With PBEsol, we obtain for the (11-20) surface of SrLaTeSe in R3m (11.0 Å film) a surface energy of 0.8 J/m².